Computed values

| Crystal | System | Theory | Remark | Log10 of the desorption rate constant in s⁻¹ (200 °C) | Log10 of the desorption rate constant in s⁻¹ (300 °C) | Log10 of the desorption rate constant in s⁻¹ (400 °C) |
|---|---|---|---|---|---|---|
| MoOCl2/Mo(110) | - | detailed balance with unit sticking on RPBE//rev-vdW-DF2 | the same calculation in rev-vdW-DF2 missed its lab check on binding energies; some starts fell apart, so it may be short-lived | -16.0 | -10.0 | -5.8 |
| Ru(C6H6)(tmm) adsorbed on Ru(0001) | tmm: trimethylenemethane | detailed balance with unit sticking on r²SCAN+rVV10//rev-vdW-DF2 | the same calculation in rev-vdW-DF2 missed its lab check on binding energies | -5.6 | -1.8 | 0.9 |
| atomic Br adsorbed on Si-terminated hexagonal MoSi2(10-11) | - | detailed balance with unit sticking on rev-vdW-DF2 | this method missed its lab check on binding energies; the surface itself rearranges | -18.6 | -12.9 | -8.9 |